Task: estimate the DFT-LDA result for ordered K0.5Na0.5TcCl6 in R-3m (remark: doubtful: it includes the strain energy of another functional's geometry).
Answer: energy of mixing from KTcCl6 and NaTcCl6 in the R-3m structure -30.26 meV/atom